Simulation summary

With PBE, we obtain for phosphorus at the selenium position (P_Se) (site 4 of 4) in orthorhombic MnZn5Se6 [Pmm2, no. 25] (substituted fraction x = 1/12) a lattice parameter along the a axis of 4.021 Å, a unit cell dimension b of 12.18 Å, a lattice constant c of 5.725 Å, an average bond length at the dopant site (4 nearest neighbors) of 2.357 Å and a relative change in mean atomic volume of -1.798 %.

Calculations on trigonal TaWN2 (11-20) [P3m1, no. 156] (film thickness 4.6 Å) with PBEsol yield a WF of 3.4 eV.

With PBEsol, we obtain for a neutral arsenic vacancy (V_As) in trigonal InGa3P3As [P3m1, no. 156] (supercell of 32 atoms) (remark: doubtful) a net μ_spin per cell of 0.220 μB and a largest atomic spin magnetic moment of 0.028 μB.

With PBE, we obtain for lead at the cadmium position (Pb_Cd) in tetragonal TiCd [P4/nmm, no. 129] (with 25% lead) a mean density of states in a window of roughly ±0.4 eV centred on E_F of 0.719 states/eV per atom.

With MACE-MPA-0 (machine-learned potential), we obtain for ZnCdGa4O8 [F-43m] a B_0 of 158 GPa.

Experimentally, NaCl (Fm-3m) has an electron affinity of 0.5 eV. Calculations on rock-salt sodium chloride (110) [Fm-3m, no. 225] (film thickness 15.8 Å) with PBEsol yield an electron affinity (EA) of 1.9 eV.

With PBE+D3, we obtain for a two-dimensional structure of rhombohedral InGaSSe [R3m, no. 160] (1 layer thick) (remark: doubtful) an electron affinity (EA) of 3.8 eV.

With WC, we obtain for rock-salt terbium nitride (remark: doubtful) a mean density of states in a window of roughly ±0.2 eV centred on E_F of 1.557 states/eV per atom and a spin polarisation near the Fermi level of -95.27 %.

Calculations on β-manganese dioxide (100) [P4_2/mnm, no. 136] (film thickness 6.7 Å) with SevenNet-0 (machine-learned potential) (remark: not the ground state) yield a surface energy of 1.0 J/m².

As measured, Gd2O3 (Ia-3) has an electron affinity of 2.5 eV. Calculations on A-type gadolinium oxide (0001) (film thickness 17.5 Å) with PBEsol yield an electron affinity (EA) of 2.9 eV.

With PBE, we obtain for the (100) surface of CrB-type YSi [Cmcm] (6.4 Å film) a WF of 3.7 eV.

With PET-OMat-S (machine-learned potential), we obtain for ZrTiO4 [P21212] a volume per atom of 12 Å³ per atom.